DFT results

[r²SCAN] ZnPbP2 (I-42d), +1% biaxial strain in the (001) plane: strain energy = 1.434 meV/atom, average in-plane stress (tensile positive) = 0.951 GPa
[r2SCAN+D3(BJ)] H4SnP2F2 (C2/m, No. 12), (001) biaxial strain, ε_∥ = -3%, ε_⊥ = 0: strain energy = 6.895 meV/atom, average in-plane stress (tensile positive) = -2.827 GPa